r2SCAN+rVV10 run on MgCd4S5 (R3m) finished: elastic stiffness constant C11 = 90.7 GPa, elastic stiffness constant C12 = 50.8 GPa, elastic stiffness constant C13 = 45.3 GPa, elastic stiffness constant C33 = 97.3 GPa, elastic stiffness constant C44 = 14.5 GPa, elastic stiffness constant C14 = -7.9 GPa
r²SCAN run on AsBiCo (P21/c) finished: elastic stiffness constant C46 = -22.8 GPa
r²SCAN run on Au4InLa5 (P4/mmm) finished: elastic stiffness constant C11 = 91.1 GPa, elastic stiffness constant C12 = 50.9 GPa, elastic stiffness constant C13 = 56.6 GPa, elastic stiffness constant C33 = 91.9 GPa, elastic stiffness constant C44 = 21.0 GPa, elastic stiffness constant C66 = 24.9 GPa
r²SCAN run on Al2Ge2O7 (C2/m) finished: elastic stiffness constant C46 = -11.1 GPa
r²SCAN run on O7P2PdSr (Imma) finished: elastic stiffness constant C11 = 77.8 GPa, elastic stiffness constant C12 = 49.5 GPa, elastic stiffness constant C13 = 38.2 GPa, elastic stiffness constant C22 = 130 GPa, elastic stiffness constant C23 = 56.5 GPa, elastic stiffness constant C33 = 173 GPa
r²SCAN run on Ni4GaGe3 (Cm) finished: elastic stiffness constant C46 = -9.0 GPa
r²SCAN run on Ba3Cu2Zn (P4/mmm) finished: elastic stiffness constant C11 = 43.3 GPa, elastic stiffness constant C12 = 15.6 GPa, elastic stiffness constant C13 = 15.6 GPa, elastic stiffness constant C33 = 43.0 GPa, elastic stiffness constant C44 = 11.4 GPa, elastic stiffness constant C66 = 13.6 GPa
r2SCAN+rVV10 run on Ba4CuMg2Rh (P-6m2) finished: elastic stiffness constant C11 = 24.2 GPa, elastic stiffness constant C12 = 23.3 GPa, elastic stiffness constant C13 = 7.4 GPa, elastic stiffness constant C33 = 19.5 GPa, elastic stiffness constant C44 = 3.2 GPa